{"compound": "Sn2ZnCdO6", "space_group": "R3, No. 146", "system": "+1% isotropic strain within the (0001) plane", "method": "PBE", "directional harmonic mean hole mass ⟨1/mh*⟩⁻¹ [mₑ]": 2.769, "energy difference ΔE with respect to the unstrained lattice [meV per atom]": 2.160, "mean in-plane stress σ∥ (positive = tensile) [GPa]": 2.986}
{"compound": "NbYN2S", "space_group": "P-6m2, No. 187", "system": "+1% strain along the [0001] axis, no transverse cell relaxation", "method": "MACE-MPA-0 (machine-learned potential)", "remark": "without LO-TO splitting", "highest-frequency Γ mode without LO–TO splitting [1/cm]": 678}
{"compound": "yttrium scandate", "space_group": "Pmm2, No. 25", "method": "MACE-MPA-0 (machine-learned potential)", "volume per atom [Å^3/atom]": 14.4}
{"compound": "Al2B4N3P3", "space_group": "Cm, No. 8", "system": "biaxially strained by -3% in the (001) plane, cell otherwise fixed", "method": "PBE+D3(BJ)", "mean NN distance [Å]": 1.625, "minimum first-shell coordination distance d_min of P [Å]": 1.748, "maximum first-shell P–neighbour separation r_max [Å]": 1.866}
{"compound": "Sn3VS8", "space_group": "P2/m, No. 10", "system": "-0.75% axial strain in the [100] direction", "method": "PBE+D3(BJ)", "volume per atom [Å^3/atom]": 21.0}
{"compound": "antifluorite magnesium stannide", "space_group": "Fm-3m, No. 225", "system": "3 GPa", "expt.": "Mg2Sn (antifluorite, Fm-3m) at ambient pressure: electron mass = 0.37 m_e (density-of-states)", "method": "r2SCAN", "remark": "doubtful: the gap is so narrow that the bands may be inverted", "effective mass of electrons [mₑ]": 0.23}
{"compound": "Al3Cu3Ir2", "space_group": "P-6m2, No. 187", "method": "PW91", "DOS near EF (about ±0.2 eV) [states/eV per atom]": 0.410}
{"compound": "TiTaSi4", "space_group": "Amm2, No. 38", "method": "MS2", "DOS near EF (about ±0.2 eV) [states/eV per atom]": 0.415}
{"compound": "rutile hafnia", "expt.": "HfO2 (phase not stated): band gap = 5.8 eV", "method": "HSE06", "calculated energy gap [eV]": 5.71}
{"compound": "alpha-Sn", "space_group": "Fd-3m", "expt.": "bulk modulus = 42.5 GPa (semiconducting form)", "method": "r2SCAN", "B0 [GPa]": 43}
{"compound": "TaSbO5", "space_group": "P2/m, No. 10", "method": "PBEsol", "aggregate shear-wave velocity VS [km s⁻¹]": 3.231, "elastic-constant Debye temperature TD [K]": 449.1}
{"compound": "Ti2HfCN2", "space_group": "Imm2", "system": "-0.5% uniaxial strain along [100]", "method": "PET-OMAD-S (machine-learned potential)", "volume per atom [Å^3/atom]": 10.3}